Computed values

Formula; System; Theory; Shortest N_ads–Cu_surf bond distance [Å]
atomic N adsorbed on Cu(100), with half a layer of Cl in fourfold hollows (c(2×2)); surface concentration 0.99E14 cm-2; RPBE; 1.92